H/Ru(0001) (1 ML, fcc hollow), surface Ru atom (bonded to 3 H and 9 Ru, and to Co of the adsorbate; level with the adsorbate-free surface's top heavy atom) beside reacted Co(CO)3(NO) (turned into C3HCoNO4 (with H from the slab, on H and Ru)), surface coverage 0.99 nm⁻² / r2SCAN on r2SCAN+rVV10 geometries (remark: other products may be lower) / Bader charge of Ru (ground state): 0.15 e / Bader charge of Ru (with the core hole, counting its charge): -0.17 e